DFT results

According to r2SCAN meta-GGA, LiVMoN3 (P63mc) has a modulus of rigidity of 111 GPa and a modulus of elasticity of 282 GPa.

According to r²SCAN+rVV10, Cs2AgSbSe4 (P-1) has a ρ of 4.92 g cm⁻³, an energy relative to competing phases of 7 meV/atom and a cohesive energy Ec of 3.07 eV per atom.

At the r²SCAN+U, with HSE06's ε∞ level, PbBiFeHfO6 (#146) shows a largest g33 over all crystal orientations of 71.2 mV m/N, a maximum thickness-extensional electromechanical coupling k_t² of 25.7 %, a largest squared coupling factor of the thickness-shear mode of 30.0 % and a maximum piezoelectric energy-harvesting FOM (e31,f)²/(ε_0ε_r) of 15.6 GPa.

According to HSE06 hybrid DFT, Ta7O16(BO3) (#6) has a calculated minimum direct energy gap of 4.21 eV, a ρ of 7.20 g cm⁻³ and an energy relative to competing phases of 38 meV/atom.

At the r2SCAN meta-GGA level, the (10-17) indium(III) selenide surface (#160) shows a γ_surf of 0.35 J m-2.

According to r2SCAN meta-GGA, the (211) Th2Ge2NbN7 surface (#113) (remark: may be polar) has a γ_surf of 1.43 J m-2.

At the r2SCAN meta-GGA level, Ru2HfSi (Fm-3m) shows a magnetization M of 0.00 μ_B/atom.

At the r2SCAN meta-GGA level, the (111) surface of MgPd2Sn (Fm-3m) shows an E_vac − EF of 3.61 eV.

At the AMSET without the carriers' screening of phonons (r²SCAN's bands fitted to HSE06's, with spin-orbit coupling) level, CuAu3O6 (P1) (temperature: 900, bands: hse06, carriers: electrons, doping: 19) shows an AMSET thermopower at n = 10¹⁹ cm⁻³ and T = 900 K of -542 uV/K, an n-type PF_max at 900 K calculated with AMSET of 7.2 μW/(cm K²), an AMSET power factor at 900 K and optimal electron doping along the most favourable axis of 15.2 μW/(cm K²), a ratio of the maximum n-type power factor along the best axis to the worst-axis power factor at the same carrier concentration (AMSET, 900 K) of 10.6 and a maximum figure of merit zT under electron doping at 900 K using an assumed lattice thermal conductivity of 0.58.

According to r²SCAN+rVV10, BeGa2GeN4 (#121) (temperature: 300) has a maximum directional lattice thermal conductivity at 300 K from the Boltzmann transport equation with r2SCAN of 88.38 W/m·K, a mean κ_lat at 300 K with no phonon–isotope scattering (r2SCAN phonon BTE) of 93.98 W/m·K, a fractional four-phonon contribution to the inverse lifetime of heat-carrying phonons at 300 K from Boltzmann transport theory at the r2SCAN level of 2.0 %, a phonon mean free path at 50% cumulative lattice thermal conductivity at 300 K (BTE, r2SCAN) of 214.4 nm, an a-axis lattice thermal conductivity at 300 K (r2SCAN, phonon BTE) of 77.83 W/m·K and a lattice contribution to the thermal conductivity along b at 300 K (Boltzmann transport, r2SCAN meta-GGA) of 77.83 W/m·K.

According to r2SCAN meta-GGA, Zr4Ni2N (Fd-3m) has a volume per atom of 16.1 Å3/atom.

According to derived from AMSET without the carriers' screening of phonons (r²SCAN's bands fitted to HSE06's, with spin-orbit coupling), and from the phonons' Boltzmann equation (r²SCAN+rVV10), PbSnS2 (#14) (temperature: 300) has a ZT_max (n-type, T = 600 K, κph scaled from 300 K) of 0.7.